BeIr5Mg2B2 (space group P4/mbm), after r2SCAN structural relaxation by HSE06 + Boltzmann transport with a constant relaxation time (remark: the same calculation in r2SCAN missed its lab check on Hall coefficients for a constant mean free path; may not be converged; so anisotropic that a polycrystal's value can lie far from the mean) → ordinary RH at 295 K (H ∥ a, low-field limit, negative if electron-like) 1.16 ×10⁻¹⁰ m³/C, normal Hall coefficient at 295 K in a weak magnetic field parallel to c (negative for n-type conduction) 1.06 ×10⁻¹⁰ m³/C, orientation-averaged normal Hall coefficient at 295 K (low field, negative for n-type conduction) 1.13 ×10⁻¹⁰ m³/C
AlLa (space group Cmcm), r²SCAN geometry, cell setting with c < b < a by HSE06 + Boltzmann transport with a constant relaxation time (remark: the same calculation in r2SCAN missed its lab check on Hall coefficients for a constant mean free path; so anisotropic that a polycrystal's value can lie far from the mean) → ordinary RH at 295 K (H ∥ a, low-field limit, negative if electron-like) -14.6 ×10⁻¹⁰ m³/C, ordinary Hall coefficient R0 at 295 K in a weak field parallel to b (negative for electron-like carriers) 17.3 ×10⁻¹⁰ m³/C, normal Hall coefficient at 295 K in a weak magnetic field parallel to c (negative for n-type conduction) -18.6 ×10⁻¹⁰ m³/C, orientation-averaged normal Hall coefficient at 295 K (low field, negative for n-type conduction) -5.30 ×10⁻¹⁰ m³/C
A15 SnMo3 (space group Pm-3n), after r2SCAN structural relaxation by PBEsol + Boltzmann transport with a constant mean free path (remark: the same calculation in r2SCAN missed its lab check; the mean Hall coefficient's sign depends on the scattering that is assumed) → ordinary low-field Hall coefficient RH at 295 K (negative for electrons) -0.307 ×10⁻¹⁰ m³/C
MoSi2-type PdZr2 by RPBE + Boltzmann transport with electron-phonon scattering (remark: the same calculation in r2SCAN missed its lab check on Hall coefficients for a constant mean free path) → ordinary RH at 295 K (H ∥ a, low-field limit, negative if electron-like) 2.82 ×10⁻¹⁰ m³/C, normal Hall coefficient at 295 K in a weak magnetic field parallel to c (negative for n-type conduction) -3.59 ×10⁻¹⁰ m³/C, orientation-averaged normal Hall coefficient at 295 K (low field, negative for n-type conduction) 0.686 ×10⁻¹⁰ m³/C, phonon-limited Hall mobility at 295 K from direction-averaged transport coefficients 3.1 cm²/Vs
Sr2N (space group R-3m) by RPBE + Boltzmann transport with electron-phonon scattering (remark: the same calculation in r2SCAN missed its lab check on Hall coefficients for a constant mean free path; without dispersion, so weakly bound layers or chains may lie too far apart; so anisotropic that a polycrystal's value can lie far from the mean) → ordinary RH at 295 K (H ∥ a, low-field limit, negative if electron-like) -8.89 ×10⁻¹⁰ m³/C, normal Hall coefficient at 295 K in a weak magnetic field parallel to c (negative for n-type conduction) -6.08 ×10⁻¹⁰ m³/C, orientation-averaged normal Hall coefficient at 295 K (low field, negative for n-type conduction) -7.95 ×10⁻¹⁰ m³/C, phonon-limited Hall mobility at 295 K from direction-averaged transport coefficients 67 cm²/Vs
TiB (space group Pnma), r2SCAN structure, axes b < c < a by r²SCAN + Boltzmann transport with a constant mean free path (remark: this method missed its lab check; so anisotropic that a polycrystal's value can lie far from the mean) → ordinary RH at 295 K (H ∥ a, low-field limit, negative if electron-like) 0.245 ×10⁻¹⁰ m³/C, ordinary Hall coefficient R0 at 295 K in a weak field parallel to b (negative for electron-like carriers) 1.92 ×10⁻¹⁰ m³/C, normal Hall coefficient at 295 K in a weak magnetic field parallel to c (negative for n-type conduction) 0.418 ×10⁻¹⁰ m³/C, orientation-averaged normal Hall coefficient at 295 K (low field, negative for n-type conduction) 0.859 ×10⁻¹⁰ m³/C
Pd3Pb2Te2 (space group Pmmn), r2SCAN structure, axes a < c < b by r²SCAN + Boltzmann transport with a constant mean free path (remark: this method missed its lab check; the bands' parts of the mean Hall coefficient nearly cancel, so unequal scattering could change even its sign) → ordinary RH at 295 K (H ∥ a, low-field limit, negative if electron-like) 2.37 ×10⁻¹⁰ m³/C, ordinary Hall coefficient R0 at 295 K in a weak field parallel to b (negative for electron-like carriers) -6.28 ×10⁻¹⁰ m³/C, normal Hall coefficient at 295 K in a weak magnetic field parallel to c (negative for n-type conduction) -6.56 ×10⁻¹⁰ m³/C, orientation-averaged normal Hall coefficient at 295 K (low field, negative for n-type conduction) -3.49 ×10⁻¹⁰ m³/C
In9Pt13 (space group C2/m), r2SCAN-relaxed structure, b < c < a by r²SCAN+SOC + Boltzmann transport with a constant mean free path (remark: the same calculation in r2SCAN missed its lab check; the mean Hall coefficient's sign depends on the scattering that is assumed) → orientation-averaged normal Hall coefficient at 295 K (low field, negative for n-type conduction) -1.40 ×10⁻¹⁰ m³/C
Pt9Cu3B5 (space group P-62m), r2SCAN structure by PBEsol + Boltzmann transport with a constant relaxation time (remark: the same calculation in r2SCAN missed its lab check on Hall coefficients for a constant mean free path; the mean Hall coefficient's sign depends on the scattering that is assumed; so anisotropic that a polycrystal's value can lie far from the mean) → ordinary RH at 295 K (H ∥ a, low-field limit, negative if electron-like) -0.621 ×10⁻¹⁰ m³/C, normal Hall coefficient at 295 K in a weak magnetic field parallel to c (negative for n-type conduction) 5.97 ×10⁻¹⁰ m³/C, orientation-averaged normal Hall coefficient at 295 K (low field, negative for n-type conduction) 1.58 ×10⁻¹⁰ m³/C
B2 LuMg (space group Pm-3m), r2SCAN structure by PBEsol + Boltzmann transport with a constant mean free path (remark: the same calculation in r2SCAN missed its lab check; the mean Hall coefficient's sign depends on the scattering that is assumed) → ordinary low-field Hall coefficient RH at 295 K (negative for electrons) 0.908 ×10⁻¹⁰ m³/C
NiHf6Sb2 (space group P-62m), after r2SCAN structural relaxation by r²SCAN + Boltzmann transport with a constant mean free path (remark: this method missed its lab check; so anisotropic that a polycrystal's value can lie far from the mean) → ordinary RH at 295 K (H ∥ a, low-field limit, negative if electron-like) -0.862 ×10⁻¹⁰ m³/C, normal Hall coefficient at 295 K in a weak magnetic field parallel to c (negative for n-type conduction) 68.0 ×10⁻¹⁰ m³/C, orientation-averaged normal Hall coefficient at 295 K (low field, negative for n-type conduction) 22.1 ×10⁻¹⁰ m³/C
Ni4YP2 (space group P42/mnm), after r2SCAN structural relaxation by r²SCAN+SOC + Boltzmann transport with a constant mean free path (remark: the same calculation in r2SCAN missed its lab check) → ordinary RH at 295 K (H ∥ a, low-field limit, negative if electron-like) 1.08 ×10⁻¹⁰ m³/C, normal Hall coefficient at 295 K in a weak magnetic field parallel to c (negative for n-type conduction) 6.50 ×10⁻¹⁰ m³/C, orientation-averaged normal Hall coefficient at 295 K (low field, negative for n-type conduction) 2.89 ×10⁻¹⁰ m³/C
CuPt7 (space group Fm-3m) by r²SCAN + Boltzmann transport with electron-phonon scattering (remark: this method missed its lab check on Hall coefficients for a constant mean free path; may not be converged) → ordinary low-field Hall coefficient RH at 295 K (negative for electrons) -0.014 ×10⁻¹⁰ m³/C
RhGe (space group Pnma), r2SCAN-optimized geometry with lattice parameters b < a < c by HSE06 + Boltzmann transport with a constant relaxation time (remark: the same calculation in r2SCAN missed its lab check on Hall coefficients for a constant mean free path; a component's sign depends on the scattering that is assumed; so anisotropic that a polycrystal's value can lie far from the mean) → ordinary RH at 295 K (H ∥ a, low-field limit, negative if electron-like) 2.97 ×10⁻¹⁰ m³/C, ordinary Hall coefficient R0 at 295 K in a weak field parallel to b (negative for electron-like carriers) -1.20 ×10⁻¹⁰ m³/C, normal Hall coefficient at 295 K in a weak magnetic field parallel to c (negative for n-type conduction) 3.28 ×10⁻¹⁰ m³/C, orientation-averaged normal Hall coefficient at 295 K (low field, negative for n-type conduction) 1.68 ×10⁻¹⁰ m³/C
Re2C (space group P63/mmc), after r2SCAN structural relaxation by PBEsol + Boltzmann transport with a constant mean free path (remark: the same calculation in r2SCAN missed its lab check; so anisotropic that a polycrystal's value can lie far from the mean) → ordinary RH at 295 K (H ∥ a, low-field limit, negative if electron-like) 0.631 ×10⁻¹⁰ m³/C, normal Hall coefficient at 295 K in a weak magnetic field parallel to c (negative for n-type conduction) -2.12 ×10⁻¹⁰ m³/C, orientation-averaged normal Hall coefficient at 295 K (low field, negative for n-type conduction) -0.285 ×10⁻¹⁰ m³/C
antifluorite Rh2P, after r2SCAN structural relaxation by LAK + Boltzmann transport with a constant mean free path (remark: the same calculation in r2SCAN missed its lab check) → ordinary low-field Hall coefficient RH at 295 K (negative for electrons) 2.46 ×10⁻¹⁰ m³/C
CuTiGe (space group Pnma), r2SCAN-optimized geometry with lattice parameters b < a < c by HSE06 + Boltzmann transport with a constant mean free path (remark: the same calculation in r2SCAN missed its lab check) → ordinary RH at 295 K (H ∥ a, low-field limit, negative if electron-like) 0.028 ×10⁻¹⁰ m³/C, ordinary Hall coefficient R0 at 295 K in a weak field parallel to b (negative for electron-like carriers) 5.07 ×10⁻¹⁰ m³/C, normal Hall coefficient at 295 K in a weak magnetic field parallel to c (negative for n-type conduction) 2.37 ×10⁻¹⁰ m³/C, orientation-averaged normal Hall coefficient at 295 K (low field, negative for n-type conduction) 2.49 ×10⁻¹⁰ m³/C
Ga3Nb (space group I4/mmm), after r2SCAN structural relaxation by LAK + Boltzmann transport with a constant relaxation time (remark: the same calculation in r2SCAN missed its lab check on Hall coefficients for a constant mean free path) → ordinary RH at 295 K (H ∥ a, low-field limit, negative if electron-like) -30.7 ×10⁻¹⁰ m³/C, normal Hall coefficient at 295 K in a weak magnetic field parallel to c (negative for n-type conduction) 65.0 ×10⁻¹⁰ m³/C, orientation-averaged normal Hall coefficient at 295 K (low field, negative for n-type conduction) 1.20 ×10⁻¹⁰ m³/C
BaRh2P2 (space group I4/mmm), r2SCAN structure by r²SCAN + Boltzmann transport with a constant mean free path (remark: this method missed its lab check; a component's sign depends on the scattering that is assumed) → ordinary RH at 295 K (H ∥ a, low-field limit, negative if electron-like) -1.39 ×10⁻¹⁰ m³/C, normal Hall coefficient at 295 K in a weak magnetic field parallel to c (negative for n-type conduction) -0.842 ×10⁻¹⁰ m³/C, orientation-averaged normal Hall coefficient at 295 K (low field, negative for n-type conduction) -1.21 ×10⁻¹⁰ m³/C
AuSrSi3 (space group I4mm), after r2SCAN structural relaxation by PBEsol + Boltzmann transport with a constant mean free path (remark: the same calculation in r2SCAN missed its lab check; so anisotropic that a polycrystal's value can lie far from the mean) → ordinary RH at 295 K (H ∥ a, low-field limit, negative if electron-like) 6.84 ×10⁻¹⁰ m³/C, normal Hall coefficient at 295 K in a weak magnetic field parallel to c (negative for n-type conduction) 6.66 ×10⁻¹⁰ m³/C, orientation-averaged normal Hall coefficient at 295 K (low field, negative for n-type conduction) 6.78 ×10⁻¹⁰ m³/C
BiPd (space group P21/c), geometry optimized at the r²SCAN level, axis convention a < c < b by r²SCAN + Boltzmann transport with a constant relaxation time (remark: this method missed its lab check on Hall coefficients for a constant mean free path) → orientation-averaged normal Hall coefficient at 295 K (low field, negative for n-type conduction) 0.890 ×10⁻¹⁰ m³/C
RbTe2O6 (space group Fd-3m), after r2SCAN structural relaxation by r²SCAN+SOC + Boltzmann transport with a constant relaxation time (remark: the same calculation in r2SCAN missed its lab check on Hall coefficients for a constant mean free path; its Fermi surface is small, so slight doping could change this greatly; the mean Hall coefficient's sign depends on the scattering that is assumed) → ordinary low-field Hall coefficient RH at 295 K (negative for electrons) -20.7 ×10⁻¹⁰ m³/C
YCu (space group Pm-3m), r2SCAN structure by r²SCAN + Boltzmann transport with a constant relaxation time (remark: this method missed its lab check on Hall coefficients for a constant mean free path) → ordinary low-field Hall coefficient RH at 295 K (negative for electrons) 0.982 ×10⁻¹⁰ m³/C
Au2Sr (space group Imma), r2SCAN-relaxed structure, a < b < c by LAK + Boltzmann transport with a constant relaxation time (remark: the same calculation in r2SCAN missed its lab check on Hall coefficients for a constant mean free path) → ordinary RH at 295 K (H ∥ a, low-field limit, negative if electron-like) -3.46 ×10⁻¹⁰ m³/C, ordinary Hall coefficient R0 at 295 K in a weak field parallel to b (negative for electron-like carriers) 0.097 ×10⁻¹⁰ m³/C, normal Hall coefficient at 295 K in a weak magnetic field parallel to c (negative for n-type conduction) -2.84 ×10⁻¹⁰ m³/C, orientation-averaged normal Hall coefficient at 295 K (low field, negative for n-type conduction) -2.07 ×10⁻¹⁰ m³/C